DFT results

Compound, Symmetry, Functional, Reflectance (450 nm) [%], Reflectance (550 nm) [%], Reflectance (633 nm) [%], Reflectance (650 nm) [%]
cubic Fe2IrGe, "F-43m, No. 216", r²SCAN, 41, 60, 64, 63
trigonal PtAu2Bi6, "P-31m, No. 162", r2SCAN+rVV10, 68, 67, 71, 72
orthorhombic Li4Sr3Sb4, "Immm, No. 71", r2SCAN+rVV10, 39, 33, 31, 31
tetragonal BaAuSnGe2, "I4mm, No. 107", r²SCAN, 53, 52, 58, 60